## GaSiTi<sub>2</sub>, thin film exposing the (010) face, thickness: approx. 10 Å, indexing: ordered cell
MS2 results
remark: doubtful: a missing or small moment may come from starting with too little spin, or none
density of states within about 0.2 eV of the Fermi level: 1.023 states/eV per atom

## ordered In<sub>0.5</sub>Al<sub>0.5</sub>As (P-3m1)
r2SCAN results
density of states within about 0.2 eV of the Fermi level: 0.323 states/eV per atom
mean Fermi velocity: 6.133 10⁵ m/s

## ordered In<sub>0.5</sub>Ga<sub>0.5</sub>Bi(001) surface (P-4m2), thickness t = 9.6 Å
PBEsol results
remark: doubtful
density of states within about 0.2 eV of the Fermi level: 0.329 states/eV per atom

## NiW(110) surface (P4/mmm), thickness t = 9.4 Å
PBEsol results
density of states within about 0.2 eV of the Fermi level: 0.912 states/eV per atom

## Ge<sub>2</sub>Ni<sub>2</sub>Sr(100) surface (I4/mmm), thickness t = 12.4 Å
PBE results
density of states within about 0.2 eV of the Fermi level: 0.676 states/eV per atom

## Li (lithium) (Fm-3m), (001) facet, thickness t = 4.3 Å
LDA results
density of states within about 0.2 eV of the Fermi level: 0.595 states/eV per atom

## NiCu2 (Immm), (001) surface, 11.2 Å film
WC results
remark: doubtful
density of states within about 0.2 eV of the Fermi level: 0.662 states/eV per atom

## Al<sub>2</sub>CuNi (P4/mmm)
LDA results
density of states within about 0.2 eV of the Fermi level: 0.216 states/eV per atom
mean Fermi velocity: 9.012 10⁵ m/s